Computed values

InScS₂ (R3m, #160) by r2SCAN+rVV10 => harmonic average of the effective mass of holes over crystal directions 0.302 m_e
VHgBr4 (C2/m) by rVV10 (remark: not the ground state) => net magnetic moment μ 0.47 μ_B/atom
GaInPSb (P3m1, #156) by HSE => calculated band gap Eg 0.56 eV
antiperovskite SnCa₃O, ε_biax = +1.5% in the (111) plane, all other strains zero by vdW-DF2 (remark: without LO-TO splitting) => highest optical phonon frequency at Γ 267 cm⁻¹
AuIn (P63/mmc) by WC => frequency of the lowest Γ-point optical mode (negative values denote imaginary frequencies) 68.68 cm⁻¹
Ga₂Ru₃Mn (P3̄m1, #164) by r2SCAN+rVV10 => volume per atom 13.2 Å³ per atom
HgAg₂GeS₄ (I4̄2m, #121), ε_biax = -3% in the (001) plane, all other strains zero by DSH => calculated band gap Eg 1.76 eV
NiIn₂AgSb₂ (F222, #22) by HSE => electronic DOS in a window of about ±0.4 eV centered on the Fermi energy 0.381 states/eV per atom